When tetragonal CrAl3 (I4/mmm) (ε_[001] = -2%, uniaxial) is calculated with DFT (PBEsol) (remark: not the ground state), the strain-induced change in total energy is 3.421 meV/atom and the uniaxial stress (+ tensile, − compressive) is -3.577 GPa.
When tetragonal W5Ta (P4/mmm) (+2% equibiaxial strain in (001)) is calculated with EAM (force field), the strain-induced change in total energy is 19.11 meV/atom and the average in-plane stress (tensile positive) is 9.287 GPa.
We ran PET-OMAD-S+D3(BJ) (machine-learned potential) on M'-type YTaO4 (shear strain of +3.6% between the [010] and [001] directions) and found that its strain-induced change in total energy is 2.935 meV/atom and its shear stress component is 2.193 GPa.
When cubic CsPbCl3 (Pm-3m) (+1% biaxial strain in the (001) plane) is calculated with CHGNet 0.3.0 (machine-learned potential), the strain-induced change in total energy is 1.116 meV/atom and the average in-plane stress (tensile positive) is 0.454 GPa.
We ran r2SCAN+D3(BJ) on monoclinic PdAu2F5 (C2/m) (ε_[100] = +1%, uniaxial) and found that its strain-induced change in total energy is 0.520 meV/atom and its uniaxial stress (+ tensile, − compressive) is 1.205 GPa.
When beta1-Ni3Si (shear strain of +2.4% between the [110] and [001] directions) is calculated with GFN1-xTB (tight binding), the strain-induced change in total energy is 0.457 meV/atom and the shear stress component is 0.444 GPa.
When monoclinic HfSnS4 (C2/m) (+1.5% equibiaxial strain in (100)) is calculated with r2SCAN+D3(BJ), the strain-induced change in total energy is 4.812 meV/atom and the average in-plane stress (tensile positive) is 2.279 GPa.
We ran DFT (PBEsol) on tetragonal MgSc2Fe (P4/mmm) (-2% equibiaxial strain in (001)) and found that its strain-induced change in total energy is 6.520 meV/atom and its average in-plane stress (tensile positive) is -2.367 GPa.
We ran SevenNet-l3i5 (machine-learned potential) on β-tridymite SiO2 (P63/mmc) (shear strain of +2.25% between the [11-20] and [0001] directions) and found that its strain-induced change in total energy is 1.239 meV/atom and its shear stress component is 1.022 GPa.
We ran DFT (PBEsol) on rhombohedral Fe3Cu4 (R3) (+3% equibiaxial strain in (10-10)) (remark: doubtful) and found that its strain-induced change in total energy is 18.12 meV/atom.
When tetragonal La2Fe2O3S2 (I4/mmm) (ε_[110] = +1.2%, uniaxial) is calculated with PET-OMat-S (machine-learned potential), the strain-induced change in total energy is 1.086 meV/atom and the uniaxial stress (+ tensile, − compressive) is 1.793 GPa.
We ran DFT (PBEsol) on fergusonite LaNbO4 (C2/c) (shear strain of +1.5% between the [100] and [010] directions) and found that its strain-induced change in total energy is 0.440 meV/atom and its shear stress component is 0.690 GPa.